Calculated properties

With r²SCAN+rVV10, we obtain for TiOsP (Pnma) a mass density of 10.81 g/cc, a decomposition energy (negative if stable) of -51 meV per atom, a cohesion energy of 6.63 eV/atom and a total density of states (TDOS) at E_F of 0.59 per eV per atom. With r²SCAN, we obtain for hexagonal BLiO3Zn (P-6, #174) a mass density of 3.85 g/cc, a decomposition energy (negative if stable) of 14 meV per atom and a cohesion energy of 5.20 eV/atom. Calculations on rhombohedral Ag2MgNd (R-3m, #166) with r²SCAN yield a mass density of 7.06 g/cc and a total density of states (TDOS) at E_F of 0.815 per eV per atom. Calculations on hexagonal Al3CeZn6 (P6/mmm, #191) with r²SCAN yield a mass density of 6.02 g/cc, a decomposition energy (negative if stable) of 37 meV per atom, a cohesion energy of 2.58 eV/atom and a total density of states (TDOS) at E_F of 0.37 per eV per atom.